The neutral point defect v_Cd in orthorhombic CdK₂O₂ in Pbcn was studied in r2SCAN meta-GGA, where its change in net magnetic moment per vacancy equals 2 μB. Within r2SCAN+rVV10, the neutral point defect v_Se in 1T-PtSe₂ in P-3m1 is found to have a change in net magnetic moment per vacancy of 0.00 μB. The neutral point defect v_Na in orthorhombic AuNaPb₂ in Cmcm was studied in r2SCAN meta-GGA, where its change in net magnetic moment per vacancy equals 0.00 μB. Within r2SCAN+rVV10, the neutral point defect v_Cd in stannite CdCu₂SiTe₄ in I-42m is found to have a change in net magnetic moment per vacancy of 0.00 μB. The neutral point defect v_N in rhombohedral Hf₆NO in R-3 was studied in r2SCAN meta-GGA, where its change in net magnetic moment per vacancy equals 0.00 μB. Within r2SCAN meta-GGA, a neutral O vacancy in PdO2 in P-3m1 is found to have a change in net magnetic moment per vacancy of 0.00 μB. Within r2SCAN+rVV10, a neutral Sc vacancy in ScSb3Te6 in R-3m is found to have a change in net magnetic moment per vacancy of 0.00 μB. The neutral point defect v_N in rhombohedral NOZr₃ in R-3 was studied in r2SCAN meta-GGA, where its change in net magnetic moment per vacancy equals 0.00 μB. Within r2SCAN meta-GGA, the neutral point defect v_O in cubic O₇Pa₂Pb₂ in Fd-3m (remark: unsure) is found to have a change in net magnetic moment per vacancy of 0.00 μB. A neutral Zr vacancy in ZrCoGa in P-62m was studied in r2SCAN meta-GGA, where its change in net magnetic moment per vacancy equals 0.11 μB. Within r2SCAN meta-GGA, the neutral point defect v_N in rhombohedral HfN₂U in R-3m is found to have a change in net magnetic moment per vacancy of 0.58 μB. Within r2SCAN meta-GGA, the neutral point defect v_O in rhombohedral GaIn₃O₆ in R-3 is found to have a change in net magnetic moment per vacancy of 0.00 μB. Within r2SCAN meta-GGA, the neutral point defect v_Cd in tetragonal Cd₂CuGaTe₄ in I-42m is found to have a change in net magnetic moment per vacancy of 0.00 μB. The neutral point defect v_S in monoclinic S₃SbSc in P2₁/m was studied in r2SCAN+rVV10, where its change in net magnetic moment per vacancy equals 0.00 μB. Within r2SCAN meta-GGA, the neutral point defect v_W in monoclinic CsO₈TbW₂ in C2/c (remark: 4f moments left out) is found to have a change in net magnetic moment per vacancy of 0.00 μB. Within r2SCAN meta-GGA, the neutral point defect v_N in rhombohedral DyHfN₂ in R-3m (remark: 4f moments left out) is found to have a change in net magnetic moment per vacancy of 0.00 μB. The neutral point defect v_Fe in tetragonal FeIr₄ in I4/m was studied in r2SCAN meta-GGA, where its change in net magnetic moment per vacancy equals 3.44 μB. The neutral point defect v_In in rhombohedral In₄Mn₅Pd₁₀Sb in R-3m was studied in r2SCAN meta-GGA, where its change in net magnetic moment per vacancy equals 0.30 μB. The neutral point defect v_S in wurtz-stannite Cu₂HgS₄Si was studied in r2SCAN meta-GGA, where its change in net magnetic moment per vacancy equals 0.00 μB. Within r2SCAN meta-GGA, a neutral N vacancy in Y3Ti5N8 in R-3m is found to have a change in net magnetic moment per vacancy of 0.00 μB. Within r2SCAN+rVV10, the neutral point defect v_Te in rhombohedral BiSbTe₃ in R3m is found to have a change in net magnetic moment per vacancy of 0.00 μB. Within r2SCAN meta-GGA, the neutral point defect v_O in scheelite-type AsBiO₄ is found to have a change in net magnetic moment per vacancy of 0.00 μB. Within r2SCAN meta-GGA, a neutral Nb vacancy in Nb5Ga4 in P63/mcm is found to have a change in net magnetic moment per vacancy of 0.00 μB. Within r2SCAN+U, a neutral O vacancy in DyFeO3 in Pnma (remark: 4f moments left out) is found to have a change in net magnetic moment per vacancy of 0.00 μB.